Li2Sc2Hf2N5 in P-3m1 | DFT (r2SCAN) | G 45 GPa | elastic modulus 114 GPa